First-principles data

| crystal | functional | solute misfit volume [Å³] |
|---|---|---|
| Ta-doped Al at 600 K | r²SCAN | 1.89 |
| Hf-doped Al at 600 K | r²SCAN | 7.57 |
| Y-doped Al at 500 K | r²SCAN | 18.1 |
| Ti-doped Al at 450 K | r²SCAN | 0.867 |
| Sc-doped Al at 650 K | r²SCAN | 8.39 |
| Re-doped Al at 600 K | r²SCAN | -6.20 |